First-principles data

Ti₂MoGa₂(101) surface [P4/mbm, no. 127], thickness t = 12.1 Å / r2SCAN meta-GGA / mean distance to the nearest neighbour: 2.538 Å / distance between the film's outermost nuclei: 11.28 Å / shortest distance between two atoms: 2.464 Å
RuS [P4/nmm], sheet, 2 layers / r2SCAN+D3(BJ) / mean distance to the nearest neighbour: 2.288 Å / height between the outermost atoms: 7.344 Å / mean spacing of the layers: 4.877 Å
La₄AuAg₂Ga(10-10) surface [R-3m, no. 166], thickness t = 4.6 Å / r2SCAN meta-GGA / mean distance to the nearest neighbour: 3.037 Å / distance between the film's outermost nuclei: 3.429 Å / shortest distance between two atoms: 2.891 Å
Sc3Ir2Ga4, (001) film, about 14 Å thick (on the ordered crystal's own axes), with Zn for the outermost Ga / DFT (PBEsol) / mean distance to the nearest neighbour: 2.611 Å / height between the outermost atoms: 12.09 Å / distance from a replaced site to the nearest atom of the rest of the film: 2.546 Å
Sc2RuPd [P4/mmm], (110) surface, 9.1 Å film / r2SCAN meta-GGA / mean distance to the nearest neighbour: 2.706 Å / distance between the film's outermost nuclei: 6.922 Å / shortest distance between two atoms: 2.618 Å
Au2CuSn3 [Cmcm], (110) surface, 8.3 Å film / r2SCAN meta-GGA / mean distance to the nearest neighbour: 2.681 Å / distance between the film's outermost nuclei: 7.400 Å / shortest distance between two atoms: 2.474 Å
CrPd₃Au(001) surface [C2/c, no. 15], thickness t = 9.0 Å / r2SCAN meta-GGA (remark: not the ground state) / mean distance to the nearest neighbour: 2.731 Å / distance between the film's outermost nuclei: 6.989 Å / shortest distance between two atoms: 2.683 Å
Sc₃AuAl₂(110) surface [P4/mmm, no. 123], thickness t = 12.0 Å / r2SCAN meta-GGA / mean distance to the nearest neighbour: 2.874 Å / distance between the film's outermost nuclei: 9.964 Å / shortest distance between two atoms: 2.752 Å
CdHg₂STe₂(010) surface [Cmc2₁, no. 36], thickness t = 7.7 Å / HSE06 hybrid DFT / mean distance to the nearest neighbour: 2.600 Å / distance between the film's outermost nuclei: 5.810 Å / shortest distance between two atoms: 2.435 Å
Ge3Si2C [P3m1], (11-20) surface, 7.3 Å film / r2SCAN meta-GGA / mean distance to the nearest neighbour: 2.159 Å / distance between the film's outermost nuclei: 6.808 Å / shortest distance between two atoms: 1.857 Å
Pd₄Cu₅(001) surface [Immm, no. 71], thickness t = 10.6 Å / r2SCAN meta-GGA / mean distance to the nearest neighbour: 2.546 Å / distance between the film's outermost nuclei: 8.758 Å / shortest distance between two atoms: 2.473 Å
Pd2Ni6N, (111) film, about 8 Å thick (on the ordered crystal's own axes), with Co for the outermost Ni / DFT (PBEsol) / mean distance to the nearest neighbour: 2.029 Å / height between the outermost atoms: 6.699 Å / distance from a replaced site to the nearest atom of the rest of the film: 1.866 Å